We ran r2SCAN on the 193Ir Mössbauer spectrum of Ca2VIr3 [P63/mmc] and found that its quadrupolar splitting for Ir is 5.63 mm/s, its main component Vzz of the EFG tensor at Ir is 35.3 ×10²¹ V/m² and its quadrupole asymmetry parameter for iridium is 0.46. When the 197Au Mössbauer spectrum of Y8IrAu2 [C2/m] is calculated with r2SCAN, the quadrupolar splitting for Au is -2.39 mm/s, the main component Vzz of the EFG tensor at Au is -21.5 ×10²¹ V/m² and the quadrupole asymmetry parameter for gold is 0.54. We ran r2SCAN+rVV10 on gold-197 Mössbauer spectra of tetragonal Ba₂Pd₃AuSb₄ [P4̄m2] and found that its quadrupolar splitting for Au is -0.26 mm/s, its main component Vzz of the EFG tensor at Au is -2.49 ×10²¹ V/m² and its quadrupole asymmetry parameter for gold is 0.00. We ran r2SCAN on iridium-193 Mössbauer spectra of monoclinic Sr₂IrZn₂ [C2/m] and found that its quadrupolar splitting for Ir is 2.17 mm/s, its main component Vzz of the EFG tensor at Ir is 13.2 ×10²¹ V/m² and its quadrupole asymmetry parameter for iridium is 0.65. When iridium-193 Mössbauer spectra of orthorhombic La₅Ir₂Pt₂ [Cmce] is calculated with r2SCAN, the quadrupolar splitting for Ir is -3.08 mm/s, the main component Vzz of the EFG tensor at Ir is -19.8 ×10²¹ V/m² and the quadrupole asymmetry parameter for iridium is 0.20. We ran r2SCAN on the 193Ir Mössbauer spectrum of IrPtSi2 [Pmc21] and found that its quadrupolar splitting for Ir is 2.32 mm/s, its main component Vzz of the EFG tensor at Ir is 14.9 ×10²¹ V/m² and its quadrupole asymmetry parameter for iridium is 0.27. We ran r2SCAN on gold-197 Mössbauer spectra of tetragonal CdAu₂F₈ [P4/mcc] and found that its quadrupolar splitting for Au is -2.43 mm/s, its main component Vzz of the EFG tensor at Au is -22.9 ×10²¹ V/m² and its quadrupole asymmetry parameter for gold is 0.14. When the 193Ir Mössbauer spectrum of Sc3Ir2Si4 [C2/m] is calculated with r2SCAN, the quadrupolar splitting for Ir is 2.81 mm/s, the main component Vzz of the EFG tensor at Ir is 16.0 ×10²¹ V/m² and the quadrupole asymmetry parameter for iridium is 0.95. We ran r2SCAN on gold-197 Mössbauer spectra of tetragonal AgAuSn₄ [I4̄m2] and found that its quadrupolar splitting for Au is -0.78 mm/s, its main component Vzz of the EFG tensor at Au is -7.37 ×10²¹ V/m² and its quadrupole asymmetry parameter for gold is 0.00. We ran r2SCAN+rVV10 on the 197Au Mössbauer spectrum of AuSn3Se2 [I4/mmm] and found that its quadrupolar splitting for Au is -0.66 mm/s, its main component Vzz of the EFG tensor at Au is -6.20 ×10²¹ V/m² and its quadrupole asymmetry parameter for gold is 0.00. When iridium-193 Mössbauer spectra of monoclinic IrWTe₄ [Cm] is calculated with r2SCAN+rVV10, the quadrupolar splitting for Ir is 1.80 mm/s, the main component Vzz of the EFG tensor at Ir is 11.7 ×10²¹ V/m² and the quadrupole asymmetry parameter for iridium is 0.06. When iridium-193 Mössbauer spectra of triclinic Ca₂AgIrO₆ [P1] is calculated with r2SCAN, the quadrupolar splitting for Ir is -1.91 mm/s, the main component Vzz of the EFG tensor at Ir is -12.0 ×10²¹ V/m² and the quadrupole asymmetry parameter for iridium is 0.43. When gold-197 Mössbauer spectra of monoclinic Sr₂Pd₆AuSb [C2/m] is calculated with r2SCAN, the quadrupolar splitting for Au is -4.01 mm/s, the main component Vzz of the EFG tensor at Au is -37.5 ×10²¹ V/m² and the quadrupole asymmetry parameter for gold is 0.23. When iridium-193 Mössbauer spectra of triclinic Ta₄Rh₅Ir [P1̄] is calculated with r2SCAN, the quadrupolar splitting for Ir is 0.65 mm/s, the main component Vzz of the EFG tensor at Ir is 3.83 ×10²¹ V/m² and the quadrupole asymmetry parameter for iridium is 0.80. We ran r2SCAN on iridium-193 Mössbauer spectra of tetragonal MgHfIrPt [I4̄m2] and found that its quadrupolar splitting for Ir is 0.63 mm/s, its main component Vzz of the EFG tensor at Ir is 4.08 ×10²¹ V/m² and its quadrupole asymmetry parameter for iridium is 0.00. When gold-197 Mössbauer spectra of orthorhombic LaAuZn₂Al [Imm2] is calculated with r2SCAN, the quadrupolar splitting for Au is 0.79 mm/s, the main component Vzz of the EFG tensor at Au is 7.27 ×10²¹ V/m² and the quadrupole asymmetry parameter for gold is 0.35.